Simulation summary

HfTiMo₂N₄(0 1 0) surface (C2/m), 4.3 Å film by r2SCAN meta-GGA -> density of states N(E) averaged over approximately EF ± 0.2 eV 0.547 states/eV per atom
FeRhSe₂ (P-4m2), freestanding sheet, 2 layers by r²SCAN-L -> density of states N(E) averaged over approximately EF ± 0.2 eV 0.443 states/eV per atom
RhAuCuZn(1 1 0) surface (F-43m), 4.3 Å film by HSE12s -> density of states N(E) averaged over approximately EF ± 0.2 eV 0.321 states/eV per atom
Co₂Cu₅(1 1 0) surface (I4/mmm), 8.8 Å film by r2SCAN meta-GGA -> density of states N(E) averaged over approximately EF ± 0.2 eV 0.502 states/eV per atom, near-EF spin polarization -39.41 %, largest local spin magnetic moment μ_spin 2.012 μ_B
NbW₂Mo₈(0 0 1) surface (C2/m), 11.9 Å film by HSE06 hybrid DFT -> density of states N(E) averaged over approximately EF ± 0.2 eV 0.492 states/eV per atom
Ta4W3Mo4 (C2/m), (110) surface, 13.3 Å film by DFT (PBEsol) -> density of states N(E) averaged over approximately EF ± 0.2 eV 0.699 states/eV per atom
RhAl2 (P-62m) by r²SCAN+SOC -> density of states N(E) averaged over approximately EF ± 0.2 eV 0.264 states/eV per atom
UB₁₂ (uranium dodecaboride) (Fm-3m), (0 0 1) facet, 7.4 Å film by DFT (PBEsol) -> density of states N(E) averaged over approximately EF ± 0.2 eV 0.579 states/eV per atom
InSn₃Se₄(1 1 0) surface (P4/mmm), 11.8 Å film by r2SCAN meta-GGA (remark: doubtful: the cells may differ in a second way, such as a distortion that only some of them made, so their differences needn't come from the stated change) -> density of states N(E) averaged over approximately EF ± 0.2 eV 0.161 states/eV per atom
Zr₂AsN, (110)-oriented film, about 8 Å thick ({100} on the underlying cubic axes) by rev-vdW-DF2 -> density of states N(E) averaged over approximately EF ± 0.2 eV 0.515 states/eV per atom
Zr₂Sn(1 0 1) surface (I4/mcm), 6.6 Å film by v2-sregTM -> density of states N(E) averaged over approximately EF ± 0.2 eV 1.208 states/eV per atom
TaPt₂(0 0 1) surface (Cmcm), 11.8 Å film by HSE06 hybrid DFT -> density of states N(E) averaged over approximately EF ± 0.2 eV 0.386 states/eV per atom
Hf₂Al(1 0 0) surface (I4/mcm), 13.5 Å film by HSE06 hybrid DFT -> density of states N(E) averaged over approximately EF ± 0.2 eV 0.594 states/eV per atom
Ti₂PtCuAl₂ (P-6m2) by r²SCAN+SOC -> density of states N(E) averaged over approximately EF ± 0.2 eV 0.805 states/eV per atom
BaMg₂Ga₆(1 0 0) surface (Immm), 4.3 Å film by r²SCAN+SOC -> density of states N(E) averaged over approximately EF ± 0.2 eV 0.308 states/eV per atom
IrAl₃(0001) surface (P6₃/mmc), 11.6 Å film by r2SCAN meta-GGA -> density of states N(E) averaged over approximately EF ± 0.2 eV 0.458 states/eV per atom